Crystal, Space group, Functional, Result, measured
K2FeAlB2P4O16(OH)2, P1, r2SCAN+U, largest sphere-integrated spin magnetisation 4.05 Bohr magnetons, -
Ba3Fe2ZrO8, P-3m1, r2SCAN+U, largest sphere-integrated spin magnetisation 3.63 Bohr magnetons, -
CsSr2NpO5, Immm, r2SCAN+U, largest sphere-integrated spin magnetisation 1.83 Bohr magnetons, -
monoclinic copper oxyselenite, -, r2SCAN+U, largest sphere-integrated spin magnetisation 0.69 Bohr magnetons; mean spin splitting ⟨ΔE_s⟩ of the filled bands (topmost 1 eV) 0.024 eV; splitting between spin-up and spin-down bands averaged over the bottom 1 eV of empty states 0.013 eV; E(best non-AM order) − E(best AM order) 2.1 meV per magnetic atom, "Cu2O(SeO3) (P213): ordered moment 0.61 μB (for Cu, total ordered moment per Cu, two-sublattice ferrimagnetic model, neutron powder diffraction)"
CaCrH5, Pnma, r2SCAN, largest sphere-integrated spin magnetisation 2.00 Bohr magnetons; E(best non-AM order) − E(best AM order) -109 meV per magnetic atom, -
RbFe(CO3)2, R-3, r2SCAN+U, largest sphere-integrated spin magnetisation 4.06 Bohr magnetons, -
Sc3Au2In2, Cmmm, r2SCAN, largest sphere-integrated spin magnetisation 0.36 Bohr magnetons, -
Rb2PaI6, Fm-3m, r2SCAN+rVV10, largest sphere-integrated spin magnetisation 1.03 Bohr magnetons, -